Simulation summary

| Crystal | Space group | Case | Theory | Remark | Result |
|---|---|---|---|---|---|
| KNaTa2O6 | Amm2 | +3% biaxial strain in the (100) plane, other dimensions held | PBEsol | - | mean distance to the nearest neighbour 2.079 Å; shortest distance from K to its first shell of neighbours 2.780 Å; longest distance from K to its first shell of neighbours 3.003 Å |
| tetragonal Pd$_{12}$AuSn$_{3}$ | P4/mmm | +2% uniaxial strain along [001], other dimensions held | r2SCAN | - | mean distance to the nearest neighbour 2.822 Å; shortest distance from Pd to its first shell of neighbours 2.803 Å; longest distance from Pd to its first shell of neighbours 2.889 Å |
| orthorhombic Ru$_{7}$Pt | Fmm2 | +2% uniaxial strain along [010], other dimensions held | r2SCAN | - | mean distance to the nearest neighbour 2.678 Å; shortest distance from Ru to its first shell of neighbours 2.670 Å; longest distance from Ru to its first shell of neighbours 2.735 Å |
| TiTaCu5Pt | Pmm2 | -3.6% biaxial strain in the (001) plane, other dimensions held | r2SCAN | - | mean distance to the nearest neighbour 2.556 Å; shortest distance from Ta to its first shell of neighbours 2.578 Å; longest distance from Ta to its first shell of neighbours 2.732 Å |
| tetragonal TlInSe$_{2}$ (thallium indium selenide) | I4/mcm | on the lattice of TlInTe2 | r2SCAN | - | mean distance to the nearest neighbour 2.907 Å; mean distance from the Se site to its 2 nearest neighbours 2.662 Å |
| monoclinic Sr$_{2}$TiIrO$_{6}$ | C2/m | on the lattice of Sr2HfIrO6 | r2SCAN | - | mean distance to the nearest neighbour 2.146 Å; mean distance from the Ti site to its 6 nearest neighbours 1.990 Å |
| tetragonal CaGe$_{4}$O$_{4}$ | I4$_{1}$/amd | - | HSE06 | doubtful: two programs disagree under PBEsol | mean distance to the nearest neighbour 1.823 Å; lattice constant a 7.409 Å; lattice constant c 15.32 Å; mean distance from the Ge site to its first shell of neighbours 1.810 Å |
| monoclinic RuCu$_{2}$O$_{2}$F$_{4}$ | C2/m | on the lattice of RuAg2O2F4 | PBEsol | - | mean distance to the nearest neighbour 1.860 Å; mean distance from the Cu site to its first shell of neighbours 1.785 Å |
| cubic RuPtPdCu | F$\bar{4}$3m | on the lattice of FePtPdCu | r2SCAN | - | mean distance to the nearest neighbour 2.605 Å; mean distance from the Ru site to its 8 nearest neighbours 2.605 Å |
| monoclinic TiAsO$_{4}$F | C2/m | on the lattice of HfAsO4F | HSE06 | - | mean distance to the nearest neighbour 1.738 Å; mean distance from the Ti site to its 8 nearest neighbours 2.243 Å |
| trigonal In$_{5}$AlP$_{5}$As | P3m1 | on the lattice of Ga5AlP5As | r2SCAN | - | mean distance to the nearest neighbour 2.357 Å; mean distance from the In site to its 4 nearest neighbours 2.399 Å |
| monoclinic ScIn$_{3}$Se$_{4}$Te$_{2}$ | Cm | on the lattice of ScSb3Se4Te2 | rev-vdW-DF2 | - | mean distance to the nearest neighbour 2.741 Å; mean distance from the In site to its first shell of neighbours 2.919 Å |
| Ag4Zn2Si2SeSTe6 | P1 | on the lattice of Ag4Cd2Si2SeSTe6 | PBEsol | - | mean distance to the nearest neighbour 2.503 Å; mean distance from the Zn site to its 4 nearest neighbours 2.676 Å |
| hexagonal gadolinium sesquioxide | P$\bar{3}$m1 | +3.6% shear strain between [11-20] and [1-100] | PBEsol | - | mean distance to the nearest neighbour 2.290 Å; shortest distance from O to its first shell of neighbours 2.229 Å; longest distance from O to its first shell of neighbours 2.628 Å |
| cubic Ti$_{3}$AlN | Pm$\bar{3}$m | +3% biaxial strain in the (111) plane, other dimensions held | r2SCAN | - | mean distance to the nearest neighbour 2.268 Å; shortest distance from N to its first shell of neighbours 2.100 Å; longest distance from N to its first shell of neighbours 2.100 Å |
| orthorhombic BaSrZnBi$_{2}$ | Cmc2$_{1}$ | on the lattice of BaCaZnBi2 | r2SCAN | - | mean distance to the nearest neighbour 3.054 Å; mean distance from the Sr site to its 7 nearest neighbours 3.296 Å |
| tetragonal ScAu$_{4}$As$_{2}$ | P4$_{2}$/mnm | on the lattice of ScCu4As2 | r2SCAN | - | mean distance to the nearest neighbour 2.456 Å; mean distance from the Au site to its 9 nearest neighbours 2.601 Å |
| orthorhombic Ca$_{2}$Pd$_{2}$Zn | Immm | +3.6% shear strain between [010] and [100] | r2SCAN | - | mean distance to the nearest neighbour 2.734 Å; shortest distance from Ca to its first shell of neighbours 3.011 Å; longest distance from Ca to its first shell of neighbours 3.737 Å |
| Co3Rh5 | P4/mmm | on the lattice of Co3Pd5 | PBEsol | - | mean distance to the nearest neighbour 2.611 Å; mean distance from the Rh site to its 12 nearest neighbours 2.662 Å |
| rhombohedral CdAl$_{4}$Sb$_{4}$Se | R3m | +2.4% uniaxial strain along [11-20], other dimensions held | HSE06 | - | mean distance to the nearest neighbour 2.633 Å; shortest distance from Al to its first shell of neighbours 2.420 Å; longest distance from Al to its first shell of neighbours 2.700 Å |
| LaIr2Zn2 | I4/mmm | +3.6% shear strain between [100] and [001] | r2SCAN | - | mean distance to the nearest neighbour 2.599 Å; shortest distance from Ir to its first shell of neighbours 2.479 Å; longest distance from Ir to its first shell of neighbours 2.499 Å |
| tetragonal Sr$_{2}$CoH$_{5}$ | I4mm | on the lattice of Sr2IrH5 | r2SCAN | - | mean distance to the nearest neighbour 1.857 Å; mean distance from the Co site to its 5 nearest neighbours 1.588 Å |
| La3Te4 | R-3m | on the lattice of La3Se4 | r2SCAN+rVV10 | - | mean distance to the nearest neighbour 3.056 Å; mean distance from the Te site to its first shell of neighbours 3.098 Å |
| Ti4AlSnC2 | P-6m2 | on the lattice of Ti4AlGeC2 | r2SCAN | - | mean distance to the nearest neighbour 2.281 Å; mean distance from the Sn site to its 12 nearest neighbours 2.973 Å |